Calculated properties

ωB97X-D3(BJ) predicts that the exchange reaction RuH(O)F3(g) + BH3(g) → RuH2(O)F2(g) + BH2F(g) has a length of the reacting B–H bond in the second reactant of 1.20 Å, a B–H Mayer bond order in the second reactant (reacting bond) of 0.98 and a q_Hirshfeld(B) in reactant 2 of 0.18 e.